{"compound": "Ti3SiC", "space_group": "Pnma", "system": "(001) surface, 17.6 Å film", "method": "HISS", "computed band gap [eV]": 0.00}
{"compound": "La4YSe5", "space_group": "I4/m, No. 87", "system": "(001) face, 6.0 Å thick film", "method": "r2SCAN+SOC", "work function [eV]": 2.67}
{"compound": "ordered Sr0.125Ca0.875", "space_group": "Fm-3m, No. 225", "system": "sodium substituting for strontium (Na_Sr), substituted fraction x = 1/4", "method": "r²SCAN", "density of states within about 0.4 eV of the Fermi level [states/eV per atom]": 1.082}
{"compound": "CoPd2", "space_group": "I4/mmm", "system": "neutral Pd-on-Co antisite, 27-atom cell", "method": "GGA-PBEsol", "mean outward shift of the defect site's first shell of neighbours [Å]": 0.042, "largest shift of a host atom [Å]": 0.043}
{"compound": "SrRh2B2N", "space_group": "I4/mmm, No. 139", "system": "neutral boron-on-nitrogen antisite defect (B_N), supercell of 30 atoms", "method": "TM", "density of states within about 0.4 eV of the Fermi level [states/eV per atom]": 0.334}
{"compound": "CrPt2", "space_group": "Fmmm, No. 69", "system": "neutral chromium-on-platinum antisite defect (Cr_Pt), supercell of 36 atoms", "method": "r2SCAN+rVV10", "density of states within about 0.4 eV of the Fermi level [states/eV per atom]": 0.646, "spin polarisation near the Fermi level [%]": 2.34, "net spin moment of the cell [μB]": 3.065, "largest spin moment on one atom [μB]": 3.227}
{"compound": "NbVB", "space_group": "I4/mmm, No. 139", "system": "neutral nitrogen interstitial defect (N_i), supercell of 30 atoms", "method": "r²SCAN", "largest shift of a host atom [Å]": 0.445}
{"compound": "Sr4MgZnAs4", "space_group": "Cm, No. 8", "method": "GGA-PBEsol", "computed band gap [eV]": 0.74}
{"compound": "Ca3Ag2Zn", "space_group": "P4/mmm, No. 123", "system": "(101) face, 13.8 Å thick film", "method": "HSE", "computed band gap [eV]": 0.00}
{"compound": "Ti4C", "space_group": "R-3m, No. 166", "system": "(10-11) face, 10.3 Å thick film", "method": "r2SCAN+D3(BJ)-ATM", "density of states within about 0.2 eV of the Fermi level [states/eV per atom]": 0.969}
{"compound": "V2GaC MAX phase", "system": "nickel substituting for gallium (Ni_Ga), substituted fraction x = 1/8", "method": "r2SCAN+rVV10", "substitution energy [eV]": 1.00}
{"compound": "Co2PtNi3Al6", "system": "(100) slab, ~12 Å slab cut parallel to {102} of the tetragonal parent structure, with Ru occupying the outermost Co sites", "method": "HSE12", "computed band gap [eV]": 0.00}